DFT results

gas-phase dissociation Te(tBu) → Te + tBu by B2GP-PLYP-D3(BJ)//ωB97X-D3(BJ) (remark: not checked against measurements) -> bond dissociation energy (BDE) at 0 K 1.99 eV
W (110), bare, reaction MoCl5 → MoCl4* + Cl* at a full inhibitor layer of thiophene (bound by thiophene → C4H4S*; 2.7 per nm²), 1.48 nm² periodic slab, gas held at 10 Pa by transition-state theory on optB88-vdW//r2SCAN+rVV10 (remark: not checked against measurements; from a constrained structure, not a true saddle; the adsorbed precursor is ionized, so this holds only at about one per cell; with estimated vibrations) -> log10 of the rate constant from the adsorbed state in s⁻¹ at 400 °C 4.9
the reactant complex of the gas-phase protolysis Ir(acac)(CO)2 + HCOOH → Ir(HCOO)(CO)2 + Hacac, singlet; Hacac: acetylacetone (enol), acac: acetylacetonate by ωB97X-D3(BJ) -> Ir–O distance (bond broken in the reaction) 2.04 Å, Mayer bond index of the Ir-O bond that the reaction cleaves 0.87, H–O distance (bond broken in the reaction) 0.99 Å, Mayer bond index of the H-O bond that the reaction cleaves 0.91, Ir–O separation for the bond created by the reaction 3.89 Å, Mayer bond order for the iridium–oxygen bond established in the course of the reaction 0.00
amorphous oxide with a metal composition of In:Ga:Zn = 2:1:1, O atom (bonded to 2 In and 2 Zn; 2.88 Å from the defect) at an O vacancy holding one H (charge -1; as H on metal; the missing O was bonded to 2 In and 1 Ga; nearest metals In at 1.9 Å, Ga at 2.1 Å, In at 2.3 Å, Zn at 2.7 Å and Zn at 3.2 Å) by LAK on r2SCAN geometries (remark: such values missed their lab check; a learned potential made the glass; it may ionize in a larger cell; metals trap two of the electrons, and in HSE06 such forms are almost never as stable as charge +1) -> ¹⁷O quadrupolar coupling constant C_Q 1.86 MHz
Ru (0001), bare, reaction Hf(NMe2)4 → C8H23HfN4* + H* (by C-H scission; Hf(NMe2)4 = tetrakis(dimethylamido)hafnium) at a full inhibitor layer of 1,3-dimethylimidazol-2-ylidene (bound by IMe → C5H7N2* + ½ H2; 3.8 per nm²), 1.57 nm² periodic slab, gas held at 10 Pa by transition-state theory on optB88-vdW//r2SCAN+rVV10 (remark: not checked against measurements; a higher saddle may lie on the way; a product has no bond to the surface, and might desorb; with estimated vibrations) -> log10 of the net rate per site in s⁻¹ at 150 °C, ignoring competing reactions -31.3, log10 of the net rate per site in s⁻¹ at 250 °C, ignoring competing reactions -26.6, log10 of the net rate per site in s⁻¹ at 350 °C, ignoring competing reactions -23.3
m-HfO2 (100) slab in vacuum (P21/c, 6 cation layers), biaxially strained by +3%, no adsorbates by one-shot HSE06 on r2SCAN+rVV10 orbitals and geometries (remark: not checked against measurements; the k-mesh can miss a band edge) -> mean IE of the two faces 8.32 eV, electron affinity averaged over both surfaces 3.04 eV, calculated band-gap energy (counting any surface states) 5.29 eV
face-centered cubic elemental silver, substitutional Ti by DFT (PBEsol) -> on-site magnetic moment of the solute 0.7 μ_B, defect-induced magnetic moment change ΔM 1.0 μ_B
SiH3SiHSiH3 on Si-terminated tetragonal MoSi2(112) with 16.9 preadsorbed Si atoms/nm², supercell area of 1.24 nm² by rev-vdW-DF2 (remark: this method missed its lab check on clean surfaces; the surface itself rearranges; the layer rearranges into a lower form than its reference; the layer has a lower arrangement that the search missed) -> formation energy relative to SiH4(g) and H2(g) -1.16 eV, change in adsorption energy relative to the clean surface (positive = weaker binding) -0.07 eV
SiH3(NiPr2) adsorbed on Si(111), with one H on each top Si atom, coverage 0.87 per nm², intact by ωB97M-V//r2SCAN+rVV10 (remark: not checked against measurements) -> adsorbate binding energy E_b (more negative = stronger binding) -0.53 eV
IGZO (InGaZnO4) in P2/m, Al incorporated on the Ga sublattice paired with a F interstitial defect, Ga and Zn ordered in rows, charge 0, spin 1/2, about C1 symmetry, nucleus: Zn with 5 O at 1.96 to 2.20 Å, 2.2 Å from the atom with the most spin by HSE06 hybrid DFT (remark: the isotropic part lacks core polarization) -> a_iso(⁶⁷Zn) -20.6 MHz, axial hyperfine parameter b(⁶⁷Zn) (where A∥ = a + 2b) 1.14 MHz
gas-phase dissociative ionization e⁻ + ZrMeCl3 → ZrCl3 + CH3⁺ + 2 e⁻ by r2SCAN-D4//ωB97X-D3(BJ) (remark: not checked against measurements) -> thermochemical reaction threshold ΔE(0 K) 13.00 eV
Mo(110)/a-Al2O3/Mo(110) stack with 6.2 extra O atoms per nm², Si on Al's site (2.9 Å into the amorphous Al2O3 from the electrode's outer plane; nearest its centre are Si at 0.0 Å, O at 1.6 Å and O at 1.6 Å) in a stack by PBEsol on r2SCAN geometries (remark: atoms' shifts narrowly missed their lab check; one small model of the interface; the stack has a lower, rebuilt form; includes a wider rearrangement of the stack) -> change in Al 2p binding energy on introducing the defect (initial-state model, single atom, higher in value of 2 kinds of site 3.1 Å from the defect centre) 0.65 eV, defect-induced initial-state O 1s core-level shift for one atom 3.1 Å from the defect center 0.29 eV, defect-induced initial-state Mo 3d core-level shift for one atom 3.3 Å from the defect center 0.03 eV, defect-induced initial-state Al 2p core-level shift for one atom 3.3 Å from the defect center 0.12 eV, defect-induced initial-state O 1s core-level shift for one atom 3.3 Å from the defect center -0.20 eV, defect-induced initial-state O 1s core-level shift for one atom 3.4 Å from the defect center 0.07 eV
additional F adatom on Ir(111) already carrying 7.8 F atoms/nm², supercell area of 1.03 nm² by rev-vdW-DF2 (remark: this method missed its lab check on clean surfaces) -> adsorption energy ΔE_ads (exothermic negative) -3.51 eV, change in adsorption energy relative to the clean surface (positive = weaker binding) 0.13 eV
amorphous oxide with a metal composition of In:Ga:Zn = 5:1:3, Ga atom (neighbours O at 1.89, 1.89, 1.99 and 2.02 Å; H at 1.71 Å; nearest metal In at 3.01 Å; 1.71 Å from the defect) at an O vacancy holding one H (charge +1; as H on metal; the missing O was bonded to 1 Ga and 2 Zn; nearest metals Ga at 1.8 Å, Zn at 2.0 Å, Zn at 2.3 Å, Zn at 2.9 Å and Zn at 3.2 Å) by HSE06 on r2SCAN geometries (remark: such values missed their lab check; a learned potential made the glass) -> ⁷¹Ga quadrupolar coupling constant C_Q -6.9 MHz, quadrupole asymmetry parameter η 0.76
the first intermediate in the aqueous cleavage of the Ta-O bond of TaO(OH)2-OTaO(OH)2 (a cluster model of Ta2O5) by HO2⁻ (keeping its O-O bond), 3 further explicit waters, etchant at 1 mol/L, a path on which the metal first binds the new group; at this point: with the bond whole and a new group other than water on the metal by B3LYP-D4/C-PCM -> Ta(central)–O(leaving) bond length 2.144 Å
Mo (110), bare, MoO2Cl2 adsorbed on a full inhibitor layer of pivalic acid (bound by tBuCOOH → C5H9O* + O* + ½ H2; 2.6 per nm²), 1.54 nm² periodic slab, gas held at 10 Pa by transition-state theory on r2SCAN+rVV10 (remark: not checked against measurements; it binds more strongly between the inhibitors; with estimated vibrations) -> log10 of the fractional coverage of physisorbed or chemisorbed intact molecules in equilibrium with the gas at 400 °C, not counting reactions -9.8